{"formula": "BiSbTe3", "sg": "R3m", "case": "sheet, 2 layers", "xc": "PBE+D3(BJ)", "mean distance to the nearest neighbour [Å]": 3.057, "height between the outermost atoms [Å]": 17.56, "mean spacing of the layers [Å]": 10.09}
{"formula": "GaAlP2", "sg": "P-4m2", "case": "(100) surface, 17.5 Å film", "xc": "DFT-PBE", "mean distance to the nearest neighbour [Å]": 2.367, "distance between the film's outermost nuclei [Å]": 16.00, "shortest distance between two atoms [Å]": 2.333}
{"formula": "YSc2In2N5", "sg": "No. 12", "case": "(100) surface plane, film thickness 4.7 Å", "xc": "DFT-PBE", "mean distance to the nearest neighbour [Å]": 2.156, "distance between the film's outermost nuclei [Å]": 3.585, "shortest distance between two atoms [Å]": 2.042}
{"formula": "SnGeSSe", "sg": "No. 6", "case": "two-dimensional (2D) nanosheet, 2L", "xc": "rVV10", "mean distance to the nearest neighbour [Å]": 2.581, "height between the outermost atoms [Å]": 8.250, "mean spacing of the layers [Å]": 5.508}